Relaxed structures from a DFT study of a neutral Ga atom on Si's site in clean Si(001)-2×1, strained by −3.0% in its plane

They can include metastable forms and reference structures, such as a clean host or a free molecule. Learned potentials proposed many of the starting structures, and made any amorphous part.

A slab (GaH32Si223, net moment 1 μB), relaxed in r2SCAN+rVV10 with the first 64 atoms held:
256
Lattice="14.9135 0 0 0 14.9135 0 0 0 32.5" pbc="T T F"
H 1.111 1.864 6
H 2.618 1.864 6
H 4.839 1.864 6
H 6.346 1.864 6
H 8.568 1.864 6
H 10.074 1.864 6
H 12.296 1.864 6
H 13.803 1.864 6
H 1.111 5.593 6
H 2.618 5.593 6
H 4.839 5.593 6
H 6.346 5.593 6
H 8.568 5.593 6
H 10.074 5.593 6
H 12.296 5.593 6
H 13.803 5.593 6
H 1.111 9.321 6
H 2.618 9.321 6
H 4.839 9.321 6
H 6.346 9.321 6
H 8.568 9.321 6
H 10.074 9.321 6
H 12.296 9.321 6
H 13.803 9.321 6
H 1.111 13.049 6
H 2.618 13.049 6
H 4.839 13.049 6
H 6.346 13.049 6
H 8.568 13.049 6
H 10.074 13.049 6
H 12.296 13.049 6
H 13.803 13.049 6
Si 0 1.864 6.993
Si 3.728 1.864 6.993
Si 7.457 1.864 6.993
Si 11.185 1.864 6.993
Si 0 5.593 6.993
Si 3.728 5.593 6.993
Si 7.457 5.593 6.993
Si 11.185 5.593 6.993
Si 0 9.321 6.993
Si 3.728 9.321 6.993
Si 7.457 9.321 6.993
Si 11.185 9.321 6.993
Si 0 13.049 6.993
Si 3.728 13.049 6.993
Si 7.457 13.049 6.993
Si 11.185 13.049 6.993
Si 0 0 8.38
Si 3.728 0 8.38
Si 7.457 0 8.38
Si 11.185 0 8.38
Si 0 3.728 8.38
Si 3.728 3.728 8.38
Si 7.457 3.728 8.38
Si 11.185 3.728 8.38
Si 0 7.457 8.38
Si 3.728 7.457 8.38
Si 7.457 7.457 8.38
Si 11.185 7.457 8.38
Si 0 11.185 8.38
Si 3.728 11.185 8.38
Si 7.457 11.185 8.38
Si 11.185 11.185 8.38
Si 1.865 0.003 9.764
Si 5.593 -0.001 9.772
Si 9.321 0.001 9.765
Si 13.049 -0.001 9.772
Si 1.864 3.728 9.764
Si 5.593 3.728 9.771
Si 9.321 3.728 9.764
Si 13.049 3.728 9.771
Si 1.864 7.458 9.763
Si 5.593 7.456 9.771
Si 9.321 7.457 9.764
Si 13.049 7.456 9.771
Si 1.864 11.187 9.765
Si 5.593 11.185 9.772
Si 9.321 11.185 9.765
Si 13.049 11.185 9.772
Si 1.863 5.593 11.147
Si 9.321 5.593 11.148
Si 1.865 9.321 11.149
Si 1.864 13.053 11.149
Si 9.321 13.05 11.15
Si 1.866 1.865 11.151
Si 5.594 1.863 11.163
Si 9.321 1.865 11.15
Si 13.047 1.863 11.163
Si 5.594 5.592 11.162
Si 13.048 5.592 11.162
Si 5.594 9.32 11.163
Si 9.321 9.321 11.15
Si 13.048 9.32 11.163
Si 5.594 13.048 11.164
Si 13.048 13.048 11.165
Si 0.006 1.862 12.543
Si 3.724 1.864 12.547
Si 7.466 1.866 12.547
Si 11.176 1.866 12.548
Si 0.007 5.591 12.542
Si 3.72 5.593 12.539
Si 7.466 5.593 12.546
Si 11.176 5.594 12.544
Si 0.007 9.319 12.544
Si 3.722 9.318 12.545
Si 7.465 9.319 12.546
Si 11.177 9.32 12.547
Si 7.466 13.049 12.548
Si 11.175 13.05 12.548
Si 0.008 13.052 12.545
Si 3.72 13.051 12.544
Si 0.003 0.002 13.938
Si 3.712 0 13.938
Si 7.466 0.001 13.936
Si 11.165 0.001 13.937
Si 0.015 3.726 13.929
Si 3.725 3.733 13.931
Si 7.478 3.731 13.937
Si 11.172 3.733 13.936
Si 0.008 7.454 13.933
Si 3.713 7.452 13.934
Si 7.468 7.455 13.937
Si 11.166 7.455 13.937
Si 0.02 11.185 13.929
Si 3.719 11.185 13.929
Si 7.478 11.182 13.937
Si 11.174 11.184 13.936
Si 5.59 0.007 15.302
Si 13.038 0.01 15.306
Si 1.87 3.717 15.336
Si 5.601 3.744 15.299
Si 13.053 3.736 15.294
Si 1.859 7.443 15.345
Si 5.589 7.454 15.299
Si 13.045 7.458 15.298
Si 1.871 11.172 15.346
Si 5.596 11.188 15.292
Si 13.058 11.192 15.29
Si 1.856 14.904 15.348
Si 9.314 0.003 15.355
Si 9.326 3.739 15.359
Si 9.317 7.455 15.356
Si 9.327 11.177 15.357
Si 1.86 1.858 16.741
Si 5.587 1.88 16.674
Si 13.035 1.88 16.683
Si 1.866 5.573 16.738
Si 5.614 5.601 16.696
Si 13.046 5.595 16.681
Si 1.867 9.304 16.745
Si 5.592 9.324 16.669
Si 13.053 9.33 16.667
Si 1.859 13.035 16.743
Si 5.595 13.05 16.674
Si 9.319 13.047 16.749
Si 13.046 13.052 16.676
Si 9.317 1.872 16.752
Si 9.322 5.6 16.77
Si 9.325 9.314 16.762
Si 3.758 1.853 18.097
Si 7.413 1.898 18.099
Si 11.208 1.894 18.119
Si 14.873 1.861 18.092
Si 3.765 5.568 18.091
Si 7.434 5.63 18.145
Si 11.226 5.62 18.118
Si 14.883 5.569 18.094
Si 3.768 9.291 18.098
Si 7.411 9.308 18.1
Si 11.238 9.315 18.103
Si 14.879 9.3 18.094
Si 3.762 13.034 18.092
Si 7.421 13.049 18.104
Si 14.874 13.028 18.1
Si 11.219 13.058 18.103
Si 7.401 0.023 19.463
Si 11.257 0.015 19.487
Si 3.759 3.712 19.491
Si 14.826 3.712 19.498
Si 7.381 3.751 19.518
Si 11.194 3.765 19.519
Si 3.809 7.419 19.487
Si 14.908 7.429 19.479
Si 7.448 7.498 19.548
Si 11.302 7.479 19.515
Si 3.755 11.163 19.471
Si 7.371 11.172 19.485
Si 11.221 11.186 19.484
Si 14.831 11.157 19.488
Si 3.794 14.898 19.48
Si 14.876 14.905 19.468
Si 9.317 0.109 20.734
Si 1.835 3.718 20.771
Si 9.281 3.845 20.829
Si 1.901 7.44 20.765
Si 1.841 11.172 20.761
Si 9.292 11.262 20.757
Si 1.876 14.906 20.76
Ga 9.403 7.572 20.876
Si 5.555 3.7 20.995
Si 13.01 3.704 20.994
Si 5.614 7.397 20.972
Si 13.123 7.407 20.968
Si 13.016 11.15 20.982
Si 5.552 11.152 20.966
Si 5.609 14.898 20.964
Si 13.083 14.903 20.964
Si 1.859 1.851 22.137
Si 9.322 1.941 22.142
Si 1.867 5.582 22.141
Si 1.874 9.308 22.128
Si 1.85 13.04 22.124
Si 9.304 13.161 22.073
Si 9.302 5.678 22.294
Si 9.382 9.582 22.338
Si 5.587 1.826 22.412
Si 13.042 1.833 22.413
Si 5.608 5.546 22.438
Si 13.055 5.557 22.426
Si 5.539 9.265 22.364
Si 13.089 9.26 22.387
Si 5.55 13.023 22.37
Si 13.067 13.031 22.37
Si 7.478 9.197 23.648
Si 7.512 12.895 23.622
Si 11.076 13.103 23.576
Si 3.63 1.714 23.701
Si 11.088 1.659 23.702
Si 7.554 1.889 23.691
Si 0.088 1.954 23.698
Si 0.098 5.442 23.711
Si 3.636 5.678 23.702
Si 3.629 9.167 23.71
Si 0.113 9.406 23.69
Si 0.085 12.905 23.692
Si 3.616 13.145 23.685
Si 7.498 5.287 23.832
Si 11.127 5.583 23.777
Si 11.225 9 23.783
Si 10.391 11.024 24.328
Si 2.731 3.696 24.449
Si 8.457 7.256 24.431
Si 1.005 7.422 24.449
Si 2.731 11.156 24.436
Si 8.474 14.818 24.412
Si 0.989 14.884 24.44
Si 10.191 3.618 24.5
Si 8.129 11.042 24.9
Si 0.534 3.693 25.241
Si 3.202 7.42 25.245
Si 0.532 11.157 25.226
Si 10.668 14.783 25.211
Si 3.188 14.881 25.236
Si 7.98 3.542 25.339
Si 10.642 7.319 25.305

A slab (GaH32Si223, net moment 1 μB), relaxed in r2SCAN+rVV10 with the first 64 atoms held:
256
Lattice="14.9135 0 0 0 14.9135 0 0 0 32.5" pbc="T T F"
H 1.111 1.864 6
H 2.618 1.864 6
H 4.839 1.864 6
H 6.346 1.864 6
H 8.568 1.864 6
H 10.074 1.864 6
H 12.296 1.864 6
H 13.803 1.864 6
H 1.111 5.593 6
H 2.618 5.593 6
H 4.839 5.593 6
H 6.346 5.593 6
H 8.568 5.593 6
H 10.074 5.593 6
H 12.296 5.593 6
H 13.803 5.593 6
H 1.111 9.321 6
H 2.618 9.321 6
H 4.839 9.321 6
H 6.346 9.321 6
H 8.568 9.321 6
H 10.074 9.321 6
H 12.296 9.321 6
H 13.803 9.321 6
H 1.111 13.049 6
H 2.618 13.049 6
H 4.839 13.049 6
H 6.346 13.049 6
H 8.568 13.049 6
H 10.074 13.049 6
H 12.296 13.049 6
H 13.803 13.049 6
Si 0 1.864 6.993
Si 3.728 1.864 6.993
Si 7.457 1.864 6.993
Si 11.185 1.864 6.993
Si 0 5.593 6.993
Si 3.728 5.593 6.993
Si 7.457 5.593 6.993
Si 11.185 5.593 6.993
Si 0 9.321 6.993
Si 3.728 9.321 6.993
Si 7.457 9.321 6.993
Si 11.185 9.321 6.993
Si 0 13.049 6.993
Si 3.728 13.049 6.993
Si 7.457 13.049 6.993
Si 11.185 13.049 6.993
Si 0 0 8.38
Si 3.728 0 8.38
Si 7.457 0 8.38
Si 11.185 0 8.38
Si 0 3.728 8.38
Si 3.728 3.728 8.38
Si 7.457 3.728 8.38
Si 11.185 3.728 8.38
Si 0 7.457 8.38
Si 3.728 7.457 8.38
Si 7.457 7.457 8.38
Si 11.185 7.457 8.38
Si 0 11.185 8.38
Si 3.728 11.185 8.38
Si 7.457 11.185 8.38
Si 11.185 11.185 8.38
Si 5.593 0.001 9.772
Si 9.321 -0.001 9.765
Si 13.048 0.001 9.772
Si 1.864 3.727 9.765
Si 5.593 3.729 9.772
Si 9.321 3.728 9.765
Si 13.049 3.729 9.772
Si 1.864 7.456 9.763
Si 5.593 7.457 9.771
Si 9.321 7.456 9.764
Si 13.049 7.457 9.771
Si 1.864 11.185 9.764
Si 5.593 11.186 9.771
Si 9.321 11.185 9.764
Si 13.049 11.186 9.771
Si 1.863 14.911 9.764
Si 1.865 1.86 11.149
Si 9.321 1.863 11.15
Si 1.864 5.593 11.149
Si 1.865 9.32 11.147
Si 9.321 9.32 11.148
Si 5.594 1.865 11.164
Si 13.048 1.865 11.164
Si 5.594 5.594 11.163
Si 9.321 5.593 11.15
Si 13.048 5.594 11.163
Si 5.594 9.322 11.162
Si 13.048 9.321 11.162
Si 1.862 13.048 11.151
Si 9.321 13.049 11.15
Si 5.595 13.05 11.163
Si 13.048 13.05 11.163
Si 0.008 1.862 12.544
Si 3.721 1.862 12.545
Si 7.467 1.864 12.548
Si 11.176 1.865 12.548
Si 0.007 5.595 12.545
Si 3.721 5.595 12.544
Si 7.465 5.594 12.547
Si 11.177 5.595 12.546
Si 0.008 9.32 12.54
Si 3.722 9.322 12.542
Si 7.466 9.319 12.544
Si 11.176 9.32 12.546
Si 0.004 13.049 12.547
Si 7.466 13.047 12.548
Si 11.176 13.048 12.547
Si 3.722 13.052 12.542
Si 0.017 0 13.937
Si 7.477 -0.001 13.937
Si 11.176 -0.001 13.936
Si 0.01 3.728 13.929
Si 3.708 3.728 13.929
Si 7.468 3.729 13.936
Si 11.164 3.731 13.937
Si 0.015 7.461 13.934
Si 3.721 7.46 13.932
Si 7.475 7.458 13.937
Si 11.174 7.458 13.937
Si 0.003 11.18 13.931
Si 3.713 11.187 13.928
Si 7.469 11.181 13.936
Si 11.164 11.183 13.937
Si 3.725 14.912 13.938
Si 1.873 0.009 15.348
Si 1.858 3.742 15.346
Si 5.584 3.722 15.29
Si 13.046 3.726 15.292
Si 1.869 7.47 15.345
Si 5.597 7.456 15.298
Si 13.053 7.459 15.299
Si 1.858 11.196 15.336
Si 5.589 11.178 15.294
Si 13.041 11.169 15.299
Si 5.604 14.904 15.306
Si 13.052 14.907 15.302
Si 9.315 3.737 15.357
Si 9.325 7.458 15.356
Si 9.316 11.174 15.358
Si 9.328 14.911 15.355
Si 1.869 1.879 16.743
Si 5.596 1.862 16.676
Si 9.323 1.867 16.749
Si 13.047 1.864 16.674
Si 1.861 5.609 16.745
Si 5.589 5.584 16.667
Si 13.05 5.59 16.669
Si 1.862 9.341 16.738
Si 5.595 9.319 16.68
Si 13.028 9.313 16.695
Si 5.607 13.033 16.683
Si 13.054 13.033 16.674
Si 1.868 13.055 16.741
Si 9.317 5.6 16.762
Si 9.319 9.314 16.769
Si 9.325 13.042 16.752
Si 3.768 1.885 18.1
Si 7.424 1.856 18.103
Si 11.221 1.864 18.104
Si 14.88 1.879 18.092
Si 3.763 5.614 18.094
Si 7.404 5.599 18.103
Si 11.231 5.605 18.1
Si 14.874 5.622 18.098
Si 3.759 9.344 18.094
Si 7.415 9.295 18.117
Si 11.207 9.283 18.144
Si 14.877 9.345 18.091
Si 7.434 13.021 18.118
Si 11.229 13.016 18.099
Si 3.769 13.053 18.092
Si 14.884 13.06 18.096
Si 3.766 0.009 19.469
Si 14.848 0.015 19.48
Si 7.423 3.728 19.484
Si 11.271 3.741 19.486
Si 3.812 3.756 19.488
Si 14.887 3.75 19.471
Si 7.339 7.435 19.513
Si 11.193 7.416 19.548
Si 3.733 7.484 19.479
Si 14.832 7.494 19.487
Si 7.447 11.149 19.518
Si 3.816 11.201 19.497
Si 11.261 11.163 19.517
Si 14.884 11.202 19.491
Si 7.386 14.899 19.488
Si 11.241 14.891 19.463
Si 9.325 14.806 20.736
Si 1.853 0.007 20.76
Si 1.888 3.741 20.761
Si 9.351 3.651 20.758
Si 1.826 7.473 20.765
Si 9.361 11.07 20.828
Si 1.893 11.196 20.771
Ga 9.238 7.341 20.874
Si 5.559 0.01 20.964
Si 13.033 0.015 20.964
Si 5.626 3.763 20.982
Si 13.091 3.761 20.967
Si 5.519 7.506 20.968
Si 13.027 7.516 20.972
Si 5.632 11.209 20.993
Si 13.087 11.213 20.994
Si 9.339 1.753 22.075
Si 1.878 1.874 22.124
Si 1.855 5.605 22.128
Si 1.861 9.332 22.141
Si 9.321 12.973 22.142
Si 1.869 13.062 22.136
Si 9.259 5.335 22.334
Si 9.338 9.237 22.291
Si 5.576 1.882 22.371
Si 13.091 1.89 22.371
Si 13.102 5.648 22.365
Si 5.553 5.653 22.387
Si 5.587 9.356 22.426
Si 13.033 9.366 22.438
Si 5.601 13.08 22.412
Si 13.055 13.087 22.411
Si 7.567 1.811 23.577
Si 11.131 2.018 23.625
Si 11.162 5.71 23.649
Si 0.112 1.768 23.685
Si 3.644 2.008 23.692
Si 3.615 5.506 23.69
Si 0.099 5.745 23.709
Si 0.091 9.235 23.702
Si 3.63 9.471 23.71
Si 3.641 12.959 23.698
Si 11.088 13.022 23.69
Si 0.098 13.199 23.701
Si 7.555 13.253 23.701
Si 7.417 5.908 23.785
Si 7.515 9.33 23.776
Si 11.142 9.624 23.83
Si 8.258 3.888 24.329
Si 2.74 0.029 24.44
Si 10.17 0.094 24.413
Si 0.997 3.757 24.436
Si 2.723 7.491 24.449
Si 10.184 7.654 24.429
Si 0.997 11.216 24.449
Si 8.451 11.294 24.499
Si 10.519 3.868 24.911
Si 0.541 0.031 25.236
Si 7.975 0.129 25.211
Si 3.196 3.755 25.227
Si 0.526 7.492 25.244
Si 3.195 11.219 25.24
Si 8 7.593 25.303
Si 10.663 11.368 25.338

A slab (GaH32Si223, net moment 1 μB), relaxed in r2SCAN+rVV10 with the first 64 atoms held:
256
Lattice="14.9135 0 0 0 14.9135 0 0 0 32.5" pbc="T T F"
H 1.111 1.864 6
H 2.618 1.864 6
H 4.839 1.864 6
H 6.346 1.864 6
H 8.568 1.864 6
H 10.074 1.864 6
H 12.296 1.864 6
H 13.803 1.864 6
H 1.111 5.593 6
H 2.618 5.593 6
H 4.839 5.593 6
H 6.346 5.593 6
H 8.568 5.593 6
H 10.074 5.593 6
H 12.296 5.593 6
H 13.803 5.593 6
H 1.111 9.321 6
H 2.618 9.321 6
H 4.839 9.321 6
H 6.346 9.321 6
H 8.568 9.321 6
H 10.074 9.321 6
H 12.296 9.321 6
H 13.803 9.321 6
H 1.111 13.049 6
H 2.618 13.049 6
H 4.839 13.049 6
H 6.346 13.049 6
H 8.568 13.049 6
H 10.074 13.049 6
H 12.296 13.049 6
H 13.803 13.049 6
Si 0 1.864 6.993
Si 3.728 1.864 6.993
Si 7.457 1.864 6.993
Si 11.185 1.864 6.993
Si 0 5.593 6.993
Si 3.728 5.593 6.993
Si 7.457 5.593 6.993
Si 11.185 5.593 6.993
Si 0 9.321 6.993
Si 3.728 9.321 6.993
Si 7.457 9.321 6.993
Si 11.185 9.321 6.993
Si 0 13.049 6.993
Si 3.728 13.049 6.993
Si 7.457 13.049 6.993
Si 11.185 13.049 6.993
Si 0 0 8.38
Si 3.728 0 8.38
Si 7.457 0 8.38
Si 11.185 0 8.38
Si 0 3.728 8.38
Si 3.728 3.728 8.38
Si 7.457 3.728 8.38
Si 11.185 3.728 8.38
Si 0 7.457 8.38
Si 3.728 7.457 8.38
Si 7.457 7.457 8.38
Si 11.185 7.457 8.38
Si 0 11.185 8.38
Si 3.728 11.185 8.38
Si 7.457 11.185 8.38
Si 11.185 11.185 8.38
Si 1.863 -0.001 9.763
Si 5.593 0.001 9.772
Si 9.321 -0.001 9.765
Si 1.864 3.729 9.764
Si 5.593 3.729 9.772
Si 9.321 3.727 9.764
Si 13.05 3.727 9.771
Si 1.864 7.458 9.764
Si 5.592 7.458 9.772
Si 9.321 7.456 9.765
Si 13.05 7.456 9.772
Si 1.863 11.19 9.762
Si 5.593 11.187 9.772
Si 9.321 11.185 9.765
Si 13.05 11.186 9.771
Si 13.051 14.909 9.77
Si 1.864 1.863 11.147
Si 1.863 5.593 11.148
Si 1.857 9.327 11.144
Si 5.595 1.865 11.165
Si 9.323 1.862 11.151
Si 13.056 1.858 11.158
Si 5.592 5.594 11.164
Si 9.321 5.591 11.151
Si 13.051 5.591 11.162
Si 5.591 9.323 11.164
Si 9.319 9.321 11.152
Si 13.05 9.322 11.161
Si 9.32 13.049 11.153
Si 13.048 13.048 11.167
Si 1.864 13.051 11.152
Si 5.592 13.051 11.167
Si 0.011 1.862 12.547
Si 3.719 1.865 12.541
Si 7.467 1.866 12.548
Si 11.187 1.854 12.536
Si 0.009 5.591 12.548
Si 3.718 5.595 12.545
Si 7.465 5.592 12.547
Si 11.18 5.589 12.544
Si 0.006 9.319 12.547
Si 3.711 9.332 12.536
Si 7.462 9.317 12.548
Si 11.179 9.322 12.541
Si 0.008 13.048 12.548
Si 7.464 13.049 12.55
Si 11.176 13.045 12.551
Si 3.72 13.054 12.55
Si 0.02 -0.001 13.938
Si 3.722 0.007 13.94
Si 7.475 0.002 13.942
Si 0.016 3.726 13.937
Si 3.711 3.727 13.93
Si 7.47 3.73 13.942
Si 11.18 3.715 13.922
Si 0.015 7.455 13.938
Si 3.705 7.471 13.919
Si 7.47 7.454 13.943
Si 11.175 7.459 13.928
Si 0.007 11.183 13.938
Si 3.707 11.189 13.939
Si 7.463 11.182 13.941
Si 11.163 11.18 13.941
Si 11.176 14.912 13.939
Si 5.599 0.012 15.307
Si 5.583 3.742 15.295
Si 9.339 3.726 15.337
Si 13.05 3.725 15.299
Si 9.333 7.441 15.346
Si 13.049 7.45 15.3
Si 5.574 7.459 15.283
Si 5.584 11.186 15.304
Si 13.042 11.18 15.303
Si 13.056 14.911 15.302
Si 1.871 0.003 15.356
Si 9.327 0 15.358
Si 1.865 3.732 15.355
Si 1.868 7.456 15.354
Si 1.855 11.186 15.355
Si 9.311 11.173 15.359
Si 5.601 1.883 16.688
Si 13.053 1.862 16.681
Si 5.578 5.609 16.662
Si 9.337 5.577 16.737
Si 13.058 5.586 16.683
Si 5.585 9.316 16.681
Si 13.043 9.314 16.681
Si 13.049 13.046 16.682
Si 5.591 13.055 16.685
Si 1.87 1.868 16.756
Si 9.321 1.871 16.758
Si 1.864 5.595 16.759
Si 1.86 9.321 16.754
Si 9.309 9.302 16.759
Si 9.319 13.044 16.757
Si 1.863 13.051 16.755
Si 3.771 1.875 18.11
Si 7.425 1.879 18.119
Si 11.226 1.863 18.106
Si 14.881 1.864 18.108
Si 3.769 5.595 18.1
Ga 7.424 5.59 18.105
Si 11.225 5.578 18.094
Si 14.88 5.595 18.111
Si 3.76 9.322 18.11
Si 7.407 9.302 18.113
Si 11.214 9.31 18.106
Si 14.871 9.316 18.107
Si 3.763 13.049 18.112
Si 11.221 13.039 18.108
Si 7.418 13.052 18.11
Si 14.876 13.053 18.11
Si 3.763 0.006 19.494
Si 7.375 0.005 19.508
Si 14.833 0.003 19.503
Si 3.825 3.738 19.504
Si 7.439 3.719 19.55
Si 11.27 3.724 19.503
Si 14.887 3.729 19.497
Si 11.202 7.441 19.491
Si 3.759 7.456 19.497
Si 7.345 7.468 19.548
Si 14.825 7.457 19.505
Si 3.804 11.185 19.504
Si 7.412 11.179 19.494
Si 11.261 11.173 19.499
Si 14.875 11.183 19.491
Si 11.22 14.909 19.491
Si 1.844 0.005 20.777
Si 1.899 3.732 20.776
Si 9.363 3.694 20.804
Si 9.283 7.445 20.781
Si 1.837 7.461 20.779
Si 1.88 11.185 20.777
Si 9.335 11.162 20.769
Si 9.301 14.906 20.775
Si 5.556 0.006 20.998
Si 13.014 0 20.993
Si 5.632 3.72 21.014
Si 13.087 3.726 20.994
Si 5.541 7.476 21.021
Si 13.002 7.452 20.991
Si 5.618 11.183 20.999
Si 13.077 11.18 20.99
Si 1.872 1.869 22.15
Si 1.864 5.596 22.146
Si 9.312 13.031 22.131
Si 1.858 13.052 22.141
Si 9.344 1.835 22.182
Si 9.322 5.578 22.154
Si 1.859 9.325 22.153
Si 9.32 9.308 22.16
Si 5.585 1.862 22.444
Si 13.052 1.863 22.423
Si 5.587 5.595 22.432
Si 13.047 5.591 22.419
Si 5.57 9.332 22.449
Si 13.042 9.318 22.418
Si 13.043 13.047 22.411
Si 5.584 13.051 22.423
Si 0.097 1.741 23.707
Si 7.551 1.734 23.719
Si 3.631 1.985 23.73
Si 11.118 1.981 23.748
Si 3.629 5.484 23.718
Si 11.094 5.479 23.715
Si 0.091 5.707 23.705
Si 7.549 5.703 23.716
Si 0.083 9.196 23.71
Si 7.541 9.195 23.716
Si 11.093 9.445 23.717
Si 3.617 9.457 23.733
Si 3.622 12.938 23.709
Si 11.081 12.936 23.687
Si 0.085 13.163 23.699
Si 7.549 13.16 23.699
Si 2.718 0.004 24.462
Si 10.2 0.006 24.464
Si 0.987 3.725 24.459
Si 8.453 3.721 24.46
Si 2.723 7.465 24.464
Si 10.196 7.461 24.464
Si 0.977 11.182 24.457
Si 8.451 11.178 24.45
Si 0.521 7.451 25.245
Si 10.65 11.2 25.24
Si 0.518 14.905 25.244
Si 3.184 3.738 25.255
Si 10.651 3.739 25.256
Si 7.994 7.451 25.252
Si 3.17 11.204 25.262
Si 7.994 14.897 25.251
